First-principles data

Crystal	Space group	Theory	Remark	CBM effective mass [m_0]
TiAg₂BeSe₄	I4̄2m	DFT-PBEsol	-	2.30
SnPbSSe	R3̄m	hybrid DFT (HSE06)	doubtful: the gap is so narrow that the bands may be inverted	0.10